Simulation summary

1. ScCsTe2 (space group P63/mmc, No. 194): AK13 average electron effective mass 1.09 m_0
2. Zn2HgCdSe4 (space group P3m1, No. 156), shear strain of +4.5% between the [11-20] and [1-100] directions: DFT-HSE06 calculated band gap 0.97 eV
3. KFrCl2 (space group R-3m, No. 166): DFT-HSE06 calculated band gap 5.80 eV
4. InHg2RbSe4 (space group I222, No. 23): r2SCAN+rVV10 formation energy from the elements -0.67 eV/atom
5. Al3Au4 (space group I4/mmm, No. 139), shear strain of +3.6% between the [110] and [001] directions: HISS calculated band gap 0.00 eV
6. Sn2Cu (space group Pnnm, No. 58), in the AuSn2 lattice: HISS+SOC calculated band gap 0.00 eV
7. PbSn2Ca3Te6 (space group C2/m, No. 12): DFT-r2SCAN V/N 33.0 Å³ per atom
8. TiMo2Pt (space group Ama2): EAM (force field) bulk modulus K 213 GPa
9. ZrSi2-type HfGe2, -1.5% biaxial strain parallel to (001): DFT-PBEsol (remark: without LO-TO splitting) highest phonon wavenumber at q = 0 (without LO–TO splitting) 243 cm⁻¹
10. CaRuZn2 (space group P4/mmm): SCAN V/N 17.1 Å³ per atom
11. In2O3 (space group C2/m): DFT-HSE06 calculated band gap 2.52 eV [experimental value: In2O3 (bixbyite, Ia-3): band gap 2.7 eV (indirect, from optical absorption, approximate)]
12. Sc6TeO12 (space group R-3): DFT-PBEsol V/N 11.2 Å³ per atom
13. CoZnTi4N2 (space group Amm2, No. 38): OFR2 (remark: doubtful: it includes the strain energy of another functional's geometry) formation energy from the elements -1.15 eV/atom
14. HP-SnPdLa: DFT-r2SCAN average DOS within approximately ±0.2 eV of the Fermi level 0.275 states/eV per atom
15. InBiO3 (space group Pnma, No. 62): DFT-HSE06 formation energy from the elements -1.31 eV/atom
16. CsSr2O6I (space group R-3): DFT-HSE06 calculated band gap 4.38 eV